Calculated properties

When the etch step (*O)(*Si)(*SiH)SiF + HF(g) → (*Si)(*SiH)SiF2···*OH (HF adding across the Si-O back bond; O inserted in one of its back bonds) on Si(100)(2×1) with two H atoms per dimer (one on each Si) (1.18 nm² surface cell) is calculated with r²SCAN+rVV10, the change in the slab's outward dipole per simulation cell on going from the unreacted surface to the saddle point is -0.13 e Å, the Hirshfeld (stockholder) charge of the reacting silicon atom in the activated complex is 0.33 e, the Hirshfeld (stockholder) charge of the reacting oxygen atom in the activated complex is -0.21 e, the Hirshfeld (stockholder) charge of the reacting fluorine atom in the activated complex is -0.21 e, the Hirshfeld (stockholder) charge of the reacting hydrogen atom in the activated complex is 0.12 e and the change in surface-normal dipole per cell with products adsorbed vs. the pre-reaction surface (outward positive) is -0.05 e Å.